{"formula": "H_i in the interfacial region of HfO2 on Ge(001)", "case": "7.0 Å into the Ge from interface 1, the upper (001) face of Ge against HfO2, bonded to 2 Ge at charge +1, bonded to 1 Ge at charge -1", "xc": "HISS", "remark": "one site in one model; a metastable level in HSE06; the same calculation in HSE06 missed its lab check", "transition level above valence band of Ge (+1/0) [eV]": 0.71, "transition level above valence band of Ge (0/-1) [eV]": 0.45}